Simulation summary

IrCuGa6 (space group P-6m2) / DFT (PBEsol) / theoretical band gap: 0.00 eV
ordered WSe0.5Te1.5 (space group Pm), uniaxially strained by +3% along [010] / r2SCAN+D3(BJ) / longest Se–X distance (X = first-shell neighbor): 2.693 Å / avg. transverse strain εT: -1.034 %